{"formula": "monoclinic C8H6N3NaO2", "sg": "C2/c, monoclinic", "xc": "r2SCAN+rVV10", "mean Bader charge (Na) [e]": 0.90, "mean Bader charge (C) [e]": 0.36, "mean Bader charge (O) [e]": -1.32, "mean Bader charge (N) [e]": -0.53, "mean Bader charge (H) [e]": 0.08}
{"formula": "monoclinic Br8CrNa3Rb3", "sg": "C2/m, monoclinic", "xc": "r2SCAN+U+rVV10", "mean Bader charge (Rb) [e]": 0.83, "mean Bader charge (Na) [e]": 0.88, "mean Bader charge (Cr) [e]": 1.29, "mean Bader charge (Br) [e]": -0.80}
{"formula": "monoclinic Eu2Mo3O10(SeO3)2·H2O", "sg": "P21/m, monoclinic", "xc": "r2SCAN", "mean Bader charge (Eu) [e]": 2.23, "mean Bader charge (Mo) [e]": 2.83, "mean Bader charge (H) [e]": 0.63, "mean Bader charge (Se) [e]": 2.14, "mean Bader charge (O) [e]": -1.09}
{"formula": "hexagonal B2CaNi3", "sg": "P6422, hexagonal", "xc": "r2SCAN", "mean Bader charge (Ca) [e]": 1.30, "mean Bader charge (Ni) [e]": -0.18, "mean Bader charge (B) [e]": -0.38}
{"formula": "rhombohedral CrFe8Nb3", "sg": "R3m, rhombohedral", "xc": "r2SCAN", "mean Bader charge (Nb) [e]": 0.90, "mean Bader charge (Cr) [e]": 0.48, "mean Bader charge (Fe) [e]": -0.40}
{"formula": "tetragonal CuPd6Sn", "sg": "P4/mmm, tetragonal", "xc": "r2SCAN", "mean Bader charge (Pd) [e]": -0.20, "mean Bader charge (Cu) [e]": 0.29, "mean Bader charge (Sn) [e]": 0.91}
{"formula": "tetragonal MgRuY2", "sg": "P4/mmm, tetragonal", "xc": "r2SCAN", "mean Bader charge (Y) [e]": 1.36, "mean Bader charge (Mg) [e]": -0.44, "mean Bader charge (Ru) [e]": -2.28}
{"formula": "orthorhombic CoMg14O16Sr", "sg": "Pmmm, orthorhombic", "xc": "r2SCAN+U", "mean Bader charge (Sr) [e]": 1.46, "mean Bader charge (Mg) [e]": 1.74, "mean Bader charge (Co) [e]": 1.31, "mean Bader charge (O) [e]": -1.70}
{"formula": "LaYSb2O8", "sg": "I-4", "xc": "r2SCAN", "mean Bader charge (La) [e]": 2.25, "mean Bader charge (Y) [e]": 2.33, "mean Bader charge (Sb) [e]": 2.93, "mean Bader charge (O) [e]": -1.31}
{"formula": "RbMgSbS3", "sg": "P21/m", "xc": "r2SCAN+rVV10", "mean Bader charge (Rb) [e]": 0.83, "mean Bader charge (Mg) [e]": 1.66, "mean Bader charge (Sb) [e]": 1.27, "mean Bader charge (S) [e]": -1.25}
{"formula": "orthorhombic AuCuPtZn", "sg": "Pmmm, orthorhombic", "xc": "r2SCAN", "mean Bader charge (Pt) [e]": -0.58, "mean Bader charge (Cu) [e]": 0.33, "mean Bader charge (Au) [e]": -0.42, "mean Bader charge (Zn) [e]": 0.66}
{"formula": "orthorhombic AgBr4HgLi", "sg": "Imma, orthorhombic", "xc": "r2SCAN+rVV10", "mean Bader charge (Li) [e]": 0.91, "mean Bader charge (Ag) [e]": 0.54, "mean Bader charge (Hg) [e]": 0.72, "mean Bader charge (Br) [e]": -0.54}
{"formula": "monoclinic Au2Cs2P2S6", "sg": "C2/m, monoclinic", "xc": "r2SCAN+rVV10", "mean Bader charge (Cs) [e]": 0.83, "mean Bader charge (Au) [e]": 0.10, "mean Bader charge (P) [e]": 1.29, "mean Bader charge (S) [e]": -0.74}
{"formula": "orthorhombic Mn2SbSc6", "sg": "Immm, orthorhombic", "xc": "r2SCAN", "mean Bader charge (Sc) [e]": 1.09, "mean Bader charge (Mn) [e]": -2.16, "mean Bader charge (Sb) [e]": -2.23}
{"formula": "monoclinic Ag2Au8Bi", "sg": "C2/m, monoclinic", "xc": "r2SCAN", "mean Bader charge (Ag) [e]": 0.29, "mean Bader charge (Au) [e]": -0.16, "mean Bader charge (Bi) [e]": 0.72}
{"formula": "MnB4O7", "sg": "Cmcm", "xc": "r2SCAN+U", "mean Bader charge (Mn) [e]": 1.59, "mean Bader charge (B) [e]": 2.44, "mean Bader charge (O) [e]": -1.62}
{"formula": "TiIrSn", "sg": "F-43m", "xc": "r2SCAN", "mean Bader charge (Ti) [e]": 1.50, "mean Bader charge (Ir) [e]": -1.89, "mean Bader charge (Sn) [e]": 0.38}
{"formula": "tetragonal Ru5Sc2Si2Ta", "sg": "P4/mbm, tetragonal", "xc": "r2SCAN", "mean Bader charge (Sc) [e]": 1.65, "mean Bader charge (Ta) [e]": 1.28, "mean Bader charge (Ru) [e]": -1.17, "mean Bader charge (Si) [e]": 0.64}
{"formula": "MnFePt2", "sg": "Cmmm", "xc": "r2SCAN", "mean Bader charge (Mn) [e]": 0.96, "mean Bader charge (Fe) [e]": 0.80, "mean Bader charge (Pt) [e]": -0.88}
{"formula": "tetragonal Pd2TaTi", "sg": "P4/mmm, tetragonal", "xc": "r2SCAN", "mean Bader charge (Ti) [e]": 1.25, "mean Bader charge (Ta) [e]": 0.93, "mean Bader charge (Pd) [e]": -1.09}
{"formula": "orthorhombic Ni4Si4U3", "sg": "Immm, orthorhombic", "xc": "r2SCAN", "mean Bader charge (U) [e]": 1.54, "mean Bader charge (Ni) [e]": -0.74, "mean Bader charge (Si) [e]": -0.41}
{"formula": "C13H13Cl2CuN3OS", "sg": "P-1", "xc": "r2SCAN+rVV10", "mean Bader charge (N) [e]": -1.33, "mean Bader charge (H) [e]": 0.14, "mean Bader charge (Cu) [e]": 1.09, "mean Bader charge (C) [e]": 0.27, "mean Bader charge (O) [e]": -1.23, "mean Bader charge (S) [e]": 0.04}
{"formula": "monoclinic H7K2Ta", "sg": "C2/c, monoclinic", "xc": "r2SCAN", "mean Bader charge (K) [e]": 0.81, "mean Bader charge (Ta) [e]": 2.08, "mean Bader charge (H) [e]": -0.53}
{"formula": "orthorhombic F7In2Na", "sg": "Cmmm, orthorhombic", "xc": "r2SCAN", "mean Bader charge (Na) [e]": 0.95, "mean Bader charge (In) [e]": 2.24, "mean Bader charge (F) [e]": -0.78}